Calculated properties

| Compound | Symmetry | System | Functional | Density of states within about 0.4 eV of the Fermi level [states/eV per atom] |
|---|---|---|---|---|
| intermetallic TaPt4Zn3 | P4/mmm, no. 123 | Ga at the Zn position (site 2 of 2), 8.33% Ga | MS-B86bl | 0.332 |